According to r2SCAN0, antimony at the titanium position (Sb_{Ti}) (site 2 of 2) in titanium orthosilicate (TiSiO4) (space group P2) (1/6 substitution) has a computed gap between the highest occupied and lowest unoccupied levels of 3.009 eV, a net spin magnetisation per cell of 1 μ_B and a maximum spin magnetic moment on a single atom of 0.172 μ_B.

According to PBE, a free-standing 2D crystal of Hf2PS2Cl (remark: doubtful) has an IP of 5.3 eV.

At the LAK level, L10 NiCu (remark: doubtful) shows a N(E) within ~0.4 eV of EF of 1.078 states/eV per atom.

According to r2SCAN, Ti5ZrN6 (space group P-3m1) has a lattice constant a of 3.041 angstrom and a lattice constant c of 14.91 angstrom.

According to LDA, NiRhAs2Se6 (space group C2) has a N(E) within ~0.4 eV of EF of 0.470 states/eV per atom.

According to PBE+D3, GeSiO4(010) surface (space group Pc) (film thickness 10.2 Å) has an IP of 8.0 eV.

According to HSE03, antimony at the selenium position (Sb_{Se}) in a sheet of germanium selenide (GeSe) (at an equibiaxial in-plane strain of -1%, 1 of every 16 replaced) (remark: doubtful) has an E_vac − E_CBM of 4.5 eV.

In experiments on GaSb (cubic, F-43m), the electron affinity is 4.06 eV (300 K). According to revPBE, wurtzite gallium antimonide(10-10) surface (film thickness 15.2 Å) has an E_vac − E_CBM of 3.7 eV.

According to SevenNet-l3i5 (machine-learned potential), selenium at the antimony position (Se_{Sb}) in indium antimonide (InSb) (1/16 substitution) has a substitution energy of -0.8 eV.

At the PBE level, L12 TiCo3(111) surface (film thickness 4.1 Å) (remark: doubtful) shows a computed Eg of 0.0 eV.

At the PBE level, zirconium at the titanium position (Zr_{Ti}) in Ta3TiC4 (space group Pm-3m) (1/4 substitution) shows a substitution energy of 0.2 eV.

According to LDA, Sn substituting for Ga (site 3 of 3) in InGa3Se4 (space group P3m1) (8.33% Sn) (remark: doubtful) has a net spin magnetisation per cell of 0.009 μ_B and a maximum spin magnetic moment on a single atom of 0.001 μ_B.